DFT results

Task: estimate the r2SCAN+SOC result for Tl3VSeS3 (R3m).
Answer: energy of mixing from Tl3VS4 and Tl3VSe4 in the I-43m structure -1.197 meV/atom